Simulation summary

F/a-HfO2 at 6.7 F atoms nm⁻², surface Hf atom (bonded to 5 O and F, and to F of the adsorbate; 3.3 Å below the adsorbate-free surface's top heavy atom) beside intact adsorbed SiF4, θ = 0.84 nm⁻² by HSE06 ΔSCF on r2SCAN+rVV10 geometries (remark: its lab check passed, but had no case like this; one small patch, and a learned potential made the glass; the surface is metastable, as it has a lower form; its calibration, in a metal, may not carry over; a bond of the surface opens; less sure for a transition metal in a compound) → core-level Hf 4f7/2 binding energy (from the vacuum level of the adsorbate-free surface, calibrated to one measured line) 22.54 eV